First-principles data

| Compound | Case | Theory | Remark | Δ(2γ_int) per solute atom in the Rice-Wang model, solute on the Ru fracture surface (negative = embrittling) [eV] | ΔW$_{sep}$ (solute on the Ru fracture surface) [J/m^2] |
|---|---|---|---|---|---|
| substitutional Cu on the Ni site at the NiAl(110)/Ru(0001) coincidence interface | one solute per 0.93 nm² of interface, lattice-matched at 8:15 surface cells with a 30° twist, mismatch strain of -0.2% and -2.2% taken up by Ru | r2SCAN meta-GGA | this method missed its lab check; an idealized interface, with no sites tried inside the Ru; the conductor would break within itself first | 1.28 | 0.22 |